Compound	Case	Method	Remark	Initial-state Y 3d binding-energy shift from the perfect crystal (one atom 4.1 Å from the defect's centre) [eV]	Initial-state Y 3d binding-energy shift from the perfect crystal (one atom 4.6 Å from the defect's centre) [eV]
cubic yttrium sesquioxide	Bi dopant on an Y site, q = -2, 6-fold coordinated Y site, host Y–O bond lengths 2.25–2.33 Å	DFT-r2SCAN	such values missed their lab check, which had only other elements	-0.59	-0.62